Calculated properties

Compound, System, Method, Remark, Result
"In-Ga-Zn oxide (amorphous, 1:4:1 metal atomic ratio)", "Ga atom (bonded to 4 O at 1.85 to 1.86 Å), quenched, defect-free, sample ID 8", HSE06 on r2SCAN geometries, such values missed their lab check; a learned potential made the glass, nuclear quadrupole coupling constant C_Q of ⁷¹Ga -12.2 MHz
a-GaZnO (Ga:Zn = 1:1), "Ga atom (bonded to 4 O; 3.17 Å from the defect) at interstitial H (charge -1; as a hydroxyl; nearest metals Zn at 2.4 Å, Ga at 2.4 Å, Zn at 2.4 Å, Zn at 2.6 Å and Ga at 3.2 Å)", r²SCAN, such values missed their lab check; a learned potential made the glass; metals trap two of the electrons; includes a lasting rearrangement of the glass, nuclear quadrupole coupling constant C_Q of ⁷¹Ga 16.2 MHz; EFG tensor asymmetry 0.23